Calculated properties

When a two-dimensional structure of silicon phosphide (SiP) (two monolayers stacked with a 180° twist, phosphorus above silicon) is calculated with r2SCAN+D3(BJ), the electron affinity (EA) is 4.57 eV. When a two-dimensional structure of lutetium oxybromide (LuOBr) is calculated with DFT-LDA, the electron affinity (EA) is 3.65 eV. When a sheet of NbS2H (two layers, turned 180°, S over S) is calculated with r2SCAN+D3(BJ), the electron affinity (EA) is 4.33 eV. When a two-dimensional structure of boron monoselenide (BSe) is calculated with MS-B86bl, the electron affinity (EA) is 2.69 eV. When a two-dimensional structure of chromium sulfide chloride (CrSCl) (two monolayers stacked with a 180° twist, chlorine above chromium) is calculated with LAK (remark: doubtful), the electron affinity (EA) is 5.70 eV. We ran HSE12s on a two-dimensional structure of silicon disulfide (SiS2) (parallel-stacked bilayer with S directly above non-interfacial S) and found that its electron affinity (EA) is 4.82 eV. When a sheet of CaTlSCl (two layers, parallel, Tl over S) is calculated with rev-vdW-DF2 (remark: doubtful), the electron affinity (EA) is 6.32 eV. When a two-dimensional structure of SSb2Se2 is calculated with HSE06+D3, the electron affinity (EA) is 4.74 eV.